Calculated properties

We ran hybrid DFT (HSE06) on Ga8Sb3As5 (I-4m2, tetragonal) (remark: doubtful: it includes the strain energy of another functional's geometry) and found that its mixing energy relative to GaAs and GaSb in the F-43m structure is 36.68 meV/atom.